the (010) fergusonite YNbO<sub>4</sub> surface (C2/c) (16.4 Å thick) was studied in r2SCAN+D3(BJ)-ATM, where its specific surface energy equals 1.45 J/m2.